Calculated properties

Q: What does HSE06 give for the (100) surface of Sc5AsSe4 (Immm) (3.8 Å film)?
A: The density of states within about 0.2 eV of the Fermi level is 0.595 states/eV per atom.

Q: What does LDA give for a (100) slab of orthorhombic manganese monoboride (MnB) (Cmcm) (8.7-Å-thick slab)?
A: The net moment is 1.0 μB/atom.